Computed values

Q: What does r2SCAN+rVV10//rev-vdW-DF2 give for NH₃* on Rh(111) with C5H5 preadsorbed at 1.9 nm⁻² (1.57 nm² cell) (remark: the same calculation in rev-vdW-DF2 missed its lab check on clean surfaces; the slab's lower magnetic state isn't used; the clean surface's cell may differ in width)?
A: The adsorption energy difference from the bare surface (positive if weaker) is 0.26 eV.

Q: What does optB88-vdW//rev-vdW-DF2 give for H atom adsorbed on Ru(0001) at an O precoverage of 10.1 nm⁻² (1.59 nm² cell) (remark: the same calculation in rev-vdW-DF2 missed its lab check on clean surfaces; the clean surface's cell may differ in width)?
A: The adsorption energy difference from the bare surface (positive if weaker) is 0.31 eV.

Task: estimate the r2SCAN+rVV10//rev-vdW-DF2 result for MoO₂Br₂ on Si-precovered Mo(110) (10.7 Si/nm²) (1.12 nm² cell) (remark: the same calculation in rev-vdW-DF2 missed its lab check on clean surfaces; an adsorbed state may be short-lived; it may split as it lands).
Answer: adsorption energy difference from the bare surface (positive if weaker) 3.16 eV

Q: What does r2SCAN+rVV10//rev-vdW-DF2 give for O₃ on O-precovered Ir(111) (9.7 O/nm²) (1.03 nm² cell) (remark: the same calculation in rev-vdW-DF2 missed its lab check on clean surfaces; the layer rearranges into a higher form than its reference, and a lower one may exist; it may split as it lands; an adsorbed state may be short-lived; the search may have missed a lower arrangement of the layer)?
A: The adsorption energy difference from the bare surface (positive if weaker) is 1.08 eV.

Q: What does optB88-vdW//rev-vdW-DF2 give for TiI₄ on Si-precovered (8.8 nm⁻²), Si-terminated C54-TiSi₂(111) (1.36 nm² cell) (remark: the same calculation in rev-vdW-DF2 missed its lab check on clean surfaces; an adsorbed state may be short-lived)?
A: The adsorption energy difference from the bare surface (positive if weaker) is 0.40 eV.

Q: What does rev-vdW-DF2 give for Ni(cyclo[CCHCHCHCH])(CH2CHCH2) adsorbed on Al/Ni-terminated NiAl(110) precovered with 0.6 Ni(Cp) per nm² (1.64 nm² cell) (remark: this method missed its lab check on clean surfaces; the clean surface's cell may differ in width)?
A: The adsorption energy difference from the bare surface (positive if weaker) is -0.02 eV.

Task: estimate the RPBE//rev-vdW-DF2 result for MoOCl₄ on Si-terminated tetragonal MoSi₂(112) with 16.9 preadsorbed Si atoms/nm² (1.24 nm² cell) (remark: the same calculation in rev-vdW-DF2 missed its lab check on clean surfaces; the surface itself rearranges; the layer rearranges into a lower form than its reference; it may split as it lands; the layer has a lower arrangement that the search missed).
Answer: adsorption energy difference from the bare surface (positive if weaker) 0.41 eV

Q: What does rev-vdW-DF2 give for Rh(acac)3 adsorbed on Si-terminated MnP-type RhSi(011) (axes b < a < c) precovered with 2.5 N(CH3)2 per nm² (1.58 nm² cell, acac: acetylacetonate) (remark: this method missed its lab check on clean surfaces; it binds differently on the clean surface)?
A: The adsorption energy difference from the bare surface (positive if weaker) is 0.59 eV.

Task: estimate the rev-vdW-DF2 result for atomic H adsorbed on Si-terminated CoSi2(111) precovered with 1.3 Co(Cp) per nm² (1.49 nm² cell) (remark: this method missed its lab check on clean surfaces; the clean surface's cell may differ in width).
Answer: adsorption energy difference from the bare surface (positive if weaker) 0.06 eV

Task: estimate the optB88-vdW//rev-vdW-DF2 result for Co(tmeda)Cl2 adsorbed on Co/Si-terminated CoSi(100) precovered with 16.6 Si per nm² (1.56 nm² cell, tmeda: tetramethylethylenediamine) (remark: the same calculation in rev-vdW-DF2 missed its lab check on clean surfaces; the surface itself rearranges; the layer rearranges into a lower form than its reference; an adsorbed state may be short-lived; it binds differently on the clean surface).
Answer: adsorption energy difference from the bare surface (positive if weaker) 0.61 eV

Task: estimate the RPBE//rev-vdW-DF2 result for Cu(acac) adsorbed on Al-terminated θ-CuAl2(001) precovered with 10.9 O per nm² (1.83 nm² cell, acac: acetylacetonate) (remark: the same calculation in rev-vdW-DF2 missed its lab check on clean surfaces; the surface itself rearranges; a bond is so stretched that an adsorbate may be little more than its pieces; the layer rearranges into a higher form than its reference, and a lower one may exist; an adsorbed state may be short-lived; the layer has a lower arrangement that the search missed; the clean surface's cell may differ in width).
Answer: adsorption energy difference from the bare surface (positive if weaker) 0.85 eV